Li6Ba8Mg2NF23 (space group Pmmn) was studied in r²SCAN, where its cell volume per atom equals 13 Å^3/atom.

Within r2SCAN+U, scaled to measurement, Mg3CuYS5 (space group Cmcm, No. 63) is found to have an E_em(Mn²⁺) from r²SCAN+U of 1.78 eV.